Calculated properties

We ran r2SCAN on the ($\mathrm{O_{i}}$ + $\mathrm{C_{Si}}$) complex in 4H-silicon carbide (4H polytype, charge 0, C1 symmetry, local vibrational mode: the 4th highest of 6, mostly of atoms other than the defect's O and C, in a phonon gap) and found that its fraction of the mode's kinetic energy on one C atom 1.69 Å from the defect C atom is 0.31, its fraction of the mode's kinetic energy on one C atom 1.70 Å from the defect C atom is 0.26 and its proportion of the vibrational mode's kinetic energy localised on the carbon of the defect is 0.09.